| Compound | System | Functional | Remark | Result |
|---|---|---|---|---|
| hydroxylated m-HfO2(-111) surface (OH coverage: 2.3 nm⁻² terminal, 2.3 nm⁻² bridging) | band of the Hf-O stretch of OH bonded to Hf (mixed with the torsion of OH bonded to Hf; 3 modes per cell), cell area 1.3 nm² | r2SCAN+rVV10 | not checked against measurements | IR band intensity per simulation cell (electric field along the surface normal) 160 km/mol |
| HF-assisted Si(NHSiH3)2F-NHSiH3 + H2O reaction (aqueous Si–N cleavage, silicon nitride cluster model) | extra explicit waters: 3, etchant: 1 M, mechanism: associative | LC-ωPBE-D3(BJ)/SMD//B3LYP-D4 | this method missed its lab check; ωB97M-V's Si-N barriers are far below those from measured etch rates | overall free-energy barrier ΔG‡ (25 °C, largest climb from the reactants or any earlier minimum, even an off-pathway one) 58.2 kJ/mol; log10(k_Eyring/s⁻¹) per bond at 25 °C with 1 mol/L etchant 2.6 |
| bare Si(100) in the p(2×2) buckled-dimer reconstruction | O atom (bonded to 2 Si of the surface) of reacted N2O (split into N2 (with no bond to the surface) and O (on Si)), surface coverage 0.85 nm⁻² | r2SCAN ΔSCF on r2SCAN+rVV10 geometries | other products may be lower | BE(O 1s) relative to E_vac of the surface prior to adsorption (single-line experimental calibration) 536.24 eV |
| TiI4(ads) + AlI2(ads) → AlI3(ads) + TiI3(ads) on Al-terminated γ-TiAl(110) | - | harmonic transition-state theory on rev-vdW-DF2 | this method missed its lab check on barriers; an adsorbed state has a lower form, perhaps behind a barrier; the path may rise further; a lower minimum lies just before the saddle; only an estimate, as no saddle converged; a reactant or product has no intact minimum; further bonds break past the saddle | 200 °C forward rate constant per site at unit coverages, log10(k/s⁻¹) 12.2; 300 °C forward rate constant per site at unit coverages, log10(k/s⁻¹) 12.2; 400 °C forward rate constant per site at unit coverages, log10(k/s⁻¹) 12.2 |
| F-terminated m-HfO2(-111) (18.3 F nm⁻²) | reaction Hf(OCH3)4* → Hf vacancy + Hf(OCH3)4(g) at a top Hf atom (originally bonded to already come out onto the surface, 6.3 Å from its site, and has 6 F), on a reconstructed surface, cell area 1.31 nm² | ωB97M-V//r2SCAN+rVV10 | not checked against measurements; includes a rearrangement of the surface; the surface has many rebuilt forms, and lower ones may exist; the surface is metastable, as it has a lower form | energy cost of releasing the etch product from the surface into the gas phase 4.19 eV |
| loss of one H atom from adsorbed CH2C(CH)N to the Mo(111) surface, leaving CHC(CH)N* and H* | - | harmonic transition-state theory on optB88-vdW//rev-vdW-DF2 | the same calculation in rev-vdW-DF2 missed its lab check on barriers | log10 k_fwd (s⁻¹) at 200 °C 4.4; log10 k_fwd (s⁻¹) at 300 °C 5.9; log10 k_fwd (s⁻¹) at 400 °C 7.0; base-10 logarithm of the per-site reverse rate constant in s⁻¹ at 300 °C and unit coverages 3.4 |
| an extra Al atom in amorphous sp²-bonded BN | Fermi level at mid-gap | PBEsol on r2SCAN geometries | not checked against measurements; the glass is a bond-switching model | thermodynamically stable charge state 1 e |
| amorphous phase of In-Ga-Zn-O with 3:2:1 cation stoichiometry | O atom (neighbours Ga at 1.83 Å (which has 4 O), In at 2.12 Å (4 O), In at 2.18 Å (6 O); 4.22 Å from the defect) at an O vacancy holding one H (charge 0; as H on metal; the missing O was bonded to 1 In, 1 Ga and 1 Zn; nearest metals Zn at 1.9 Å, Ga at 1.9 Å, In at 2.2 Å, Ga at 3.3 Å and Ga at 3.8 Å) | LAK on r2SCAN geometries | not checked against measurements; a learned potential made the glass; this form is never the stable one in HSE06 | ¹⁷O isotropic hyperfine coupling constant -84.0 MHz; principal ¹⁷O hyperfine coupling constant of smallest magnitude -70.0 MHz; principal value of A(¹⁷O) with the second-largest magnitude -70.0 MHz; ¹⁷O HFC tensor principal value of greatest magnitude -113 MHz |